First-principles data

compound  system  method  remark  result
amorphous InGaZnO_x (In/Ga/Zn molar ratio 4/1/1)  O atom (bonded to 4 In; 3.28 Å from the defect) at an O vacancy holding one H (charge -1; as H on metal; the missing O was bonded to 3 In and 1 Zn; nearest metals In at 1.9 Å, Zn at 2.2 Å, In at 2.3 Å, In at 2.5 Å and Ga at 3.2 Å)  r²SCAN  such values missed their lab check; a learned potential made the glass; it may ionize in a larger cell; metals trap two of the electrons, and in HSE06 such forms are almost never as stable as charge +1  oxygen-17 quadrupolar coupling C_Q 2.50 MHz; EFG tensor asymmetry 0.57
F on O's site in amorphous Ga2O3  at an O site originally bonded to Ga at 1.83 Å, Ga at 1.91 Å, Ga at 1.92 Å  DD-PBE0  a learned potential made the glass; not checked against measurements; one site in one model  Fermi level, counted upwards from the conduction band minimum, at which the ion takes two electrons and parts into a neutral O vacancy and a distant ion (charge +1) -0.79 eV
rock salt MgO  v_Mg–Al_Mg center, charge 0, spin 1/2, about Cs symmetry, nucleus: O with 5 Mg at 2.14 to 2.22 Å, with the most spin  HSE06  HSE06, which gave the structure, may spread the hole too far; its structure isn't quite that of the measured centre  isotropic part of the ¹⁷O hyperfine tensor -47.3 MHz; anisotropic ¹⁷O hyperfine coupling constant b (A∥ = a + 2b) -116 MHz; e²qQ/h for ¹⁷O -14.6 MHz; asymmetry parameter of the electric-field-gradient (EFG) tensor 0.00; integrated spin magnetization in the atom's Voronoi volume 0.783 electrons; atomic s spin population ρ_s (PAW sphere) 0.012 electrons
clean Si(100)-p(2×2) (buckled dimers) + 6.8 HF/nm²  recoil ejection of F from the surface, T = 0 K, cell area A = 1.18 nm², outward recoil ⊥ surface, outermost F bound to 1 surface Si  r²SCAN molecular dynamics  this method missed its lab check on differences between elements' cohesive energies  threshold energy for recoil ejection of F in the form of F₃Si 7.09 eV